DFT results

formula	space group	case	method	calculated E_LUMO − E_HOMO [eV]
WYB4	Pbam	Sr_{Y}, 1 of 8 replaced	AM05	0.000